DFT results

NbS3SeTa9 [P4mm]
functional: r2SCAN+rVV10
DOS at the Fermi level: 0.48 per eV per atom

CSnTi3 [Cmcm]
functional: r²SCAN
DOS at the Fermi level: 0.54 per eV per atom

InMg2Pt9 [P4/mmm]
functional: r²SCAN
DOS at the Fermi level: 0.80 per eV per atom

In3Pd2Sr [C2/m]
functional: r²SCAN
DOS at the Fermi level: 0.41 per eV per atom